According to r²SCAN, an O atom (bonded to 2 In and 2 Zn; 2.34 Å from the defect) at interstitial H (charge -1; as H on metal; nearest metals Zn at 1.8 Å, In at 2.0 Å, In at 2.4 Å, Ga at 2.7 Å and Ga at 2.7 Å) in a-InGaZnO₄ (cooling rate 3 K/ps) (remark: not checked against measurements; a learned potential made the glass; usually not the lowest form at this charge; without the cell's charged background, about 0.2 eV higher per unit of positive charge; with the core hole its sign may differ) has an initial-state O 1s binding-energy shift (relative to its element's mean in the defect-free film) of -0.25 eV and an initial-state O 1s binding-energy shift (relative to the same atom without the defect) of -0.38 eV.